Calculated properties

r²SCAN+rVV10 predicts that the etch step (*O)2SiF2 + Cl2(g) → (*O)SiClF2 + *OCl (Cl2 breaking the Si-O back bond; once the site has reacted with 1 HF) on amorphous SiO2 with 4.1 OH per nm² (at the Si that starts bonded to F at 1.57, F at 1.58, O at 1.60 and O at 1.61 Å, whose 1.60 Å bond breaks, 1.45 nm² cell) (remark: one patch of a glass that a learned potential made; one site of one small amorphous model; the surface is metastable, as it has a lower form) has a highest occupied level of the slab relative to the vacuum level before reaction of -8.03 eV, a lowest unoccupied level of the slab relative to the vacuum level before reaction of -1.70 eV and a Δμ⊥ per cell (initial surface → adsorbed products, outward positive) of -0.07 e Å.

r2SCAN meta-GGA gives a Ga atom (neighbours O at 1.85, 1.86 and 1.93 Å; H at 1.58 Å; nearest metal In at 3.05 Å; 1.58 Å from the defect) at an O vacancy holding one H (charge +1; as H on metal; the missing O was bonded to 2 In and 1 Ga; nearest metals Ga at 1.8 Å, In at 2.5 Å, In at 2.5 Å, Zn at 3.2 Å and In at 3.6 Å) in In-Ga-Zn oxide (amorphous, 5:1:6 metal atomic ratio) (remark: such values missed their lab check; a learned potential made the glass) a ⁷¹Ga C_Q of -20.4 MHz and an asymmetry parameter η of the electric field gradient tensor of 0.78.

RPBE on rescaled rev-vdW-DF2 geometries gives one palladium atom incorporated on the aluminum sublattice of CoAl at 2.1 Å below the Al/Co-terminated (110) face (remark: the same calculation in rev-vdW-DF2 missed its lab check on pure metals; magnetic, but relaxed without spin) a substitution energy E_sub (Pd on the Al site, elemental solid reference states) of 1.93 eV and an E_segr from a like site at 4.1 Å depth to this site (negative if exothermic) of -0.10 eV.

HSE06 ΔSCF on r²SCAN+rVV10 geometries predicts that a C atom (in C16H41HfN4; bonded to 2 H, N and C; C-N 1.47 Å, C-C 1.52 Å; one of 5 alike) of reacted Hf(NEt2)4 (turned into C16H41HfN4 (with H from the slab, on O)) on hydroxylated m-HfO₂(1̄11) slab with 2.3 singly coordinated and 2.3 bridge-bonded OH groups per nm² of surface (adsorbed at an areal density of 0.57/nm²) (remark: its lab check passed, but had no case like this; other products may be lower) has a C 1s core ionization energy (relative to the vacuum level of the surface with no adsorbate, calibrated using one experimental peak) of 290.25 eV.

PBEsol on r²SCAN geometries gives vacancy-assisted Sn migration in hexagonal B₂Ti in P6/mmm (on the Ti sublattice, in a pair with one Ti vacancy) (remark: not checked against measurements; an upper bound; activation energies built on it missed their lab check) a migration energy in the (001) plane of 5.90 eV, an upper bound on the migration barrier for three-dimensional diffusion of 9.02 eV and a highest saddle-point energy for solute jumps, relative to the most stable solute–vacancy pair of 1.24 eV.

RPBE//rev-vdW-DF2 predicts that the reaction WOCl4* → WOCl3* + Cl* on Si-terminated tetragonal WSi2(112) precovered with 7.2 H per nm² (1.24 nm² cell) (remark: the layer rearranges into a higher form than its reference, and a lower one may exist; any barrier to entering the layer is left out; DFT didn't follow the whole path) has a transition-state level on the energy profile, with the gas-phase reactant as zero of 0.60 eV.

HSE06 hybrid DFT gives the point defect Oᵢ in hexagonal La₂O₃ in P3̄m1 (spin magnetic moments of 0 and 1 μB in charge states +2 and +1, respectively, metastable in charge state +1) (remark: one charge is never the lowest (negative U)) a configuration coordinate displacement ΔQ for the +2/+1 transition of 5.19 amu^½ Å and a max. atomic displacement, +2/+1 of 0.53 Å.

r²SCAN+rVV10 gives EtOH adsorbed on bare zinc-blende ZnS(110) (coverage 0.82 per nm², intact) a distortion energy of the surface on adsorption of 0.18 eV, a deformation energy of the adsorbate of 0.03 eV, an E_int between the deformed adsorbate and surface of -1.30 eV and a dispersion component of the adsorption energy from the nonlocal correlation functional of -0.21 eV.

rev-vdW-DF2//r²SCAN+rVV10 predicts that the reaction HCl(g) → Cl(surface) + 1/2 H2(g) on initially bare Co(0001), after adsorbing 6.3 Cl per nm² (0.63 nm² cell) (remark: r2SCAN+rVV10 missed its lab check) has a mean energy of reaction for building up this coverage from zero of -1.49 eV.

HSE06 on r²SCAN geometries predicts that an O atom (bonded to 2 Ga and 1 Zn; 3.08 Å from the defect) at an O vacancy holding two H (charge +2; as one H on metal and a hydroxyl; the missing O was bonded to 2 Ga and 1 Zn; nearest metals Zn at 1.7 Å, Ga at 1.8 Å, Ga at 3.1 Å, Ga at 3.3 Å and Ga at 3.3 Å) in amorphous Ga-Zn-O with Ga:Zn = 2:1 (remark: such values missed their lab check; a learned potential made the glass; includes a lasting rearrangement of the glass) has a ¹⁷O quadrupole coupling C_Q (eQV_zz/h) of 4.30 MHz.

r²SCAN+rVV10 gives a gain peak (mostly the Si-H stretch of SiH bonded to Si) in the infrared difference spectrum (after less before, reacting groups only, field normal to the surface, 20 cm-1 line width) of the step SiH2CH3* → SiH* + CH4(g) (at two bonded surface atoms (Si-SiH2CH3 and Si-H)) on Si(110) with adsorbed H covering the rest of the surface (cell area 1.3 nm²) (remark: not checked against measurements; the product may have lower forms) an increase in infrared intensity per cell (equivalent single line of the same height) of 7.5 km/mol.

r²SCAN+rVV10//rev-vdW-DF2 gives the reaction cyclo[CH(Si)CHCHCHCH]* → (Cp)* + Si* on Mo/Si-terminated tetragonal MoSi2(110) (remark: not checked against measurements) a reaction energy E_rxn, non-interacting separate adsorbates of -0.37 eV.

B2GP-PLYP-D3(BJ)//ωB97X-D3(BJ) predicts that the gas-phase dissociative ionization e⁻ + V(NtBu)F3 → V(NtBu)F2 + F⁺ + 2 e⁻ (remark: not checked against measurements; the double hybrid and the other functionals disagree; spin-contaminated) has a 0 K thermochemical threshold energy of 23.57 eV.

PBE0-D3(BJ)/SMD//B3LYP-D4 predicts that the aqueous cleavage of the Si-N bond of Si(NH2)F2-NHSiH3 (a cluster model of silicon nitride) by F⁻ with NH4⁺ (3 further explicit waters, etchant at 1 mol/L, its parts already together, associative path) (remark: this method missed its lab check; the vibrations don't confirm a saddle) has an activation free energy from the separated reactants to the first transition state (Si–F bond formation) at 25 °C of 30.1 kJ mol⁻¹.

harmonic transition-state theory on optB88-vdW//rev-vdW-DF2 predicts that the reaction Mo(CH2CHCH2)Cp(CO)2* → Mo(CH2CCH2)Cp(CO)2* + H* on Mo(111) (remark: the same calculation in rev-vdW-DF2 missed its lab check on barriers; the barrier may be far too high, as the path may not begin at the reactant's lowest pose) has a lg(k_fwd/s⁻¹) at 200 °C of 5.3, a lg(k_fwd/s⁻¹) at 300 °C of 6.8, a lg(k_fwd/s⁻¹) at 400 °C of 7.8, a log10 of the reverse rate coefficient in s⁻¹ per surface site at 300 °C, for unit coverages of the reacting species of 0.8 and a log10 of the reaction probability per gas-surface collision at 300 °C of 0.0.

PBEsol on r²SCAN geometries gives Ga on Ta's site in amorphous Ir45Ta55 (mean over sites) (remark: not checked against measurements; a learned potential made the glass; only 2 sites gave a value) a substitution energy with bulk Ga and bulk Ta as reference states of -0.15 eV.

LAK on r²SCAN geometries gives InGaZnO4 (R3m) with Sc on 11.1% of the Zn sites (1.4×10²¹ cm⁻³) (crystal with Ga and Zn in separate layers, periodic array of neutral dopants, at the undoped r2SCAN lattice, no spin-orbit coupling) (remark: not checked against measurements) an electron–dopant scattering potential (rms matrix element × cell volume) for states 0.73 Å⁻¹ apart and 1.51 eV from the band edge of 14 eV Å³.

GGA-PBEsol predicts that N diffusion along the coincidence interface of Cu(111) with bcc Ta(110) (14:10 coincidence cell, rotation angle 10.2°, Ta strained by 3.1% and -2.7%) (remark: the same calculation in r2SCAN missed its lab check; an idealized interface; the defect probably lies lower away from the interface) has an activation enthalpy of diffusion in the [1̄01] direction, including any defect formation enthalpy of 1.47 eV, an activation enthalpy of diffusion in the [12̄1] direction, including any defect formation enthalpy of 1.47 eV, an activation energy difference relative to bulk diffusion, along the easiest direction of 0.39 eV and a lowest grain-boundary diffusion activation energy relative to bulk, including the segregation energy of -4.04 eV.

HSE06 hybrid DFT gives As on Si's site next to Cl on C's site in 4H-SiC in P63mc (4H polytype, charge +1, spin 1/2, on the hexagonal site of C and the hexagonal site of Si, about Cs symmetry, nucleus: Cl with 3 Si at 2.20 to 2.45 Å, part of the defect, 2.45 Å from the atom with the most spin) (remark: the isotropic part lacks core polarization; in a test radical the isotropic part was over 25% off the all-electron value) a smallest-magnitude principal value of the ³⁵Cl hyperfine tensor of 69.3 MHz, an intermediate-magnitude principal value of the ³⁵Cl hyperfine tensor of 69.9 MHz and a ³⁵Cl A-tensor eigenvalue with the largest absolute value of 76.0 MHz.

HSE06 on r²SCAN geometries gives a Ga atom (bonded to 5 O; to 4 O without the defect; 2.81 Å from the defect) at an O vacancy (charge +2; the missing O was bonded to 1 In and 2 Ga; nearest metals In at 2.2 Å, Ga at 2.4 Å, Ga at 2.8 Å, Ga at 2.9 Å and Zn at 3.0 Å) in In-Ga-Zn oxide (amorphous, 1:3:2 metal atomic ratio) (remark: such values missed their lab check; a learned potential made the glass; the sign means little, as η is near 1) a ⁷¹Ga C_Q of 14.5 MHz.

HSE06 ΔSCF on r²SCAN geometries gives an O atom (neighbours Ga at 1.84 Å (which has 3 O), In at 2.09 Å (5 O), In at 2.13 Å (6 O); 3.39 Å from the defect) at an O vacancy holding one H (charge -1; as H on metal; the missing O was bonded to 2 In and 2 Ga; nearest metals In at 1.9 Å, Ga at 1.9 Å, Ga at 2.1 Å, In at 2.6 Å and Ga at 3.5 Å) in amorphous In-Ga-O with In:Ga = 2:1 (remark: not checked against measurements; a learned potential made the glass; metals trap two of the electrons, and in HSE06 such forms are almost never as stable as charge +1; without the cell's charged background, about 0.2 eV higher per unit of positive charge) a ΔBE(O 1s) relative to the O mean in the defect-free film of -0.05 eV.

GGA-PBEsol gives tungsten interfacial diffusion at the coincidence-lattice interface of Mo(110) against Si₃N₄(0001) in its β phase (15:2 surface unit cells, twist angle 19.5°, in-plane strain in Si₃N₄ of 3.6% and 1.5%) (remark: the same calculation in r2SCAN missed its lab check; an idealized interface) a segregation energy from the Mo lattice interior, most stable bulk site as reference (negative = stable segregation) of -0.03 eV.

r2SCAN meta-GGA gives the point defect Al_{N} in AlN (net spin moment: 2 μB for charge 0, 1 μB for charge -1) (remark: such values missed their lab check) a FWHM at 0 K of the luminescence from electron capture by a centre of charge 0 of 0.47 eV and a free-to-bound emission linewidth at 0 K (hole capture in charge state -1) of 0.48 eV.

PBE0-D3(BJ) on r²SCAN+rVV10 geometries gives the reaction Zn-O + NH3 → Zn-NH2 + H-O of one molecule with one Zn-O bond in ZnSnO₃ glass (attack on Zn in one ZnO6 unit, breaking a representative 2.1 Å bond to O with 3 Zn and 1 Sn neighbors at 89°, 107° and 148° to that bond) (remark: barely checked against measurements; a learned potential made the glass; other bonds change too; probably about 0.2 eV too low, to judge by coupled cluster on molecules; the search is unsure in glasses with a metal; includes the molecule's move from another atom, where it may react more easily) a ΔE‡ relative to the molecule's lowest minimum beside the bond of 0.57 eV.